N on the O site (N_O) (next to 3 Al and 1 Mg) in MgZnAl₄O₈ (space group F-43m) (with 3.12% nitrogen) was studied in PBE, where its net spin moment of the cell equals 1 μB and its largest spin moment on one atom equals 0.580 μB.
Ge on the Al site (Ge_Al) (site 2 of 3) in GaAl₃O₆ (space group R3) (on 1 of 12 sublattice sites) was studied in r2SCAN, where its net spin moment of the cell equals 1 μB and its largest spin moment on one atom equals 0.289 μB.
Within RPBE, a neutral As-on-Ga antisite in InGaAlAs3 (space group P3m1) (24-atom cell) (remark: doubtful) is found to have a net spin moment of the cell of 0.213 μB and a largest spin moment on one atom of 0.017 μB.
Within PBE+D3(BJ), a neutral F vacancy (V_F) (next to 1 Ba and 2 Sr) in BaSrF₄ (space group Pmn2₁) (24-atom supercell) (remark: doubtful) is found to have a net spin moment of the cell of 0.000 μB and a largest spin moment on one atom of 0.000 μB.
Within r²SCAN+D3(BJ), Nb on the Ti site (Nb_Ti) in LiLaTi₂O₆ (space group Pmm2) (on 1 of 8 sublattice sites) (remark: doubtful: the moment doesn't fit the electron count, so bands are partly filled on this k-mesh) is found to have a net spin moment of the cell of 0.556 μB and a largest spin moment on one atom of 0.062 μB.
Within PBE, a neutral C vacancy (V_C) (4-fold site) in ZrSiC₂ (space group P6₃mc) (32-atom supercell) (remark: doubtful: the moment doesn't fit the electron count, so bands are partly filled on this k-mesh) is found to have a net spin moment of the cell of 0.562 μB and a largest spin moment on one atom of 0.077 μB.
A neutral Al vacancy (V_Al) in cubic AlP (32-atom supercell) was studied in PBE+D3(BJ) (remark: doubtful: the moment doesn't fit the electron count, so bands are partly filled on this k-mesh), where its net spin moment of the cell equals 1.889 μB and its largest spin moment on one atom equals 0.169 μB.
A neutral Ga vacancy (V_Ga) (site 3 of 4) in Ga₄AlAs₅ (space group R3m) (30-atom supercell) was studied in B3LYP (remark: doubtful), where its net spin moment of the cell equals 0.000 μB and its largest spin moment on one atom equals 0.000 μB.
A neutral O vacancy (V_O) in H₂MnO₂ (space group C2/m) (30-atom supercell) was studied in rSCAN, where its net spin moment of the cell equals 0.000 μB and its largest spin moment on one atom equals 4.559 μB.
A neutral Na vacancy in NaLiO (space group P63/mmc) (24-atom cell) was studied in rSCAN, where its net spin moment of the cell equals 1 μB and its largest spin moment on one atom equals 0.176 μB.
P substituting for Se in a sheet of In2SeS (1 in 9) was studied in r²SCAN+D3(BJ), where its net spin moment of the cell equals 1 μB and its largest spin moment on one atom equals 0.327 μB.
A neutral Rb vacancy (V_Rb) in cubic perovskite RbCdF₃ (40-atom supercell) was studied in LDA (remark: doubtful), where its net spin moment of the cell equals 0.001 μB and its largest spin moment on one atom equals 0.000 μB.
Within mBJ, a neutral Cs vacancy in rock-salt CsCl (space group Fm-3m) (32-atom cell) (remark: doubtful) is found to have a net spin moment of the cell of 1 μB.
Within PBEsol, C on the N site (C_N) (site 4 of 8) in GeSi₂N₄ (space group Pm) (with 4.17% carbon) is found to have a net spin moment of the cell of 1 μB and a largest spin moment on one atom of 0.371 μB.
Within r²SCAN+rVV10, In on the Hf site (In_Hf) (site 1 of 2) in Hf₂TiVO₈ (space group Pm) (on 1 of 4 sublattice sites) is found to have a net spin moment of the cell of 1 μB and a largest spin moment on one atom of 0.838 μB.
Ge on the B site (Ge_B) in calcite-type GaBO₃ (on 1 of 8 sublattice sites) was studied in PBE, where its net spin moment of the cell equals 1 μB and its largest spin moment on one atom equals 0.340 μB.